{"compound": "N4WY2", "space_group": "Fddd", "system": "constrained to the La2WN4 lattice", "method": "r2SCAN+D3(BJ)", "remark": "without LO-TO splitting", "highest zone-center phonon [cm⁻¹]": 877}
{"compound": "Au2LuO6Sc", "space_group": "P2/m", "system": "constrained to the ScGaAu2O6 lattice", "method": "HSE06", "theoretical smallest direct gap [eV]": 2.391}
{"compound": "CdPbSe4Sn2", "space_group": "P2/m", "system": "under uniaxial strain of +1.5% in the [100] direction", "method": "r2SCAN+SOC", "volume [Å³ per atom]": 26.8}
{"compound": "Hf2PdW", "space_group": "P4/mmm", "method": "BEEF-vdW", "volume [Å³ per atom]": 18.5}
{"compound": "Ti3RuZn4", "space_group": "P4/mmm", "method": "HSEsol", "density of states within about 0.2 eV of the Fermi level [states/eV per atom]": 0.598}
{"compound": "LiTiPtTl", "space_group": "F-43m", "method": "LMBJ", "theoretical band gap [eV]": 0.90}
{"compound": "Rh2ZnGe", "space_group": "P4/mmm", "method": "PBEsol", "bulk modulus [GPa]": 205}
{"compound": "Ga3InSe2Te2", "space_group": "R3m", "method": "PBEsol+D3(BJ)", "remark": "doubtful: the gap is so narrow that the bands may be crossed or inverted", "theoretical band gap [eV]": 0.14}
{"compound": "Rh", "space_group": "P63/mmc", "system": "(0001) biaxial strain, ε = +1%", "method": "optB88-vdW", "density of states within about 0.2 eV of the Fermi level [states/eV per atom]": 1.492, "mean Fermi velocity [10⁵ m/s]": 4.110}
{"compound": "InMn", "space_group": "P6/mmm", "method": "PBEsol", "lowest optical phonon at the zone centre (negative if imaginary) [cm⁻¹]": 33.03}
{"compound": "AsB4NP2", "space_group": "Pm", "method": "r2SCAN", "remark": "without LO-TO splitting", "highest zone-center phonon [cm⁻¹]": 888}
{"compound": "Ge2S3", "space_group": "R-3", "system": "-1% uniaxial strain along [0001]", "method": "r2SCAN+rVV10", "remark": "without LO-TO splitting", "highest zone-center phonon [cm⁻¹]": 312}